Calculated properties

| crystal | theory | remark | minimum Mo-Mo distance [Å] |
|---|---|---|---|
| Σ41 (910)[001] symmetric tilt grain boundary in bcc Mo | r2SCAN meta-GGA | may depend on the cell's size | 2.56 |